First-principles data

Calculations on an unsupported (110) nanosheet comprising 8 cationic layers of m-HfO2 (P21/c) (-3% in-plane biaxial strain, unpassivated) with one-shot HSE06 on r2SCAN+rVV10 orbitals and geometries (remark: not checked against measurements; the k-mesh can miss a band edge) yield an electron affinity (from the bulk band edge, mean of both faces) of 0.98 eV.
Calculations on an unsupported (011) nanosheet comprising 16 cationic layers of m-Hf0.5Zr0.5O2 (P21/c) (plane-by-plane Hf/Zr ordering, uncovered surfaces) with r2SCAN+rVV10 (remark: not checked against measurements; the k-mesh can miss a band edge) yield an electron affinity (from the bulk band edge, face with the higher vacuum level) of 2.06 eV and an electron affinity (from the bulk band edge, face with the lower vacuum level) of 2.02 eV.